First-principles data

When Cd2HgMg2Se4Te (space group C2, #5) is calculated with vdW-DF-cx (remark: doubtful: it includes the strain energy of another functional's geometry), the formation energy referenced to the C2 phases of Mg2Cd2HgTe5 and Mg2Cd2HgSe5 is 12.94 meV per atom.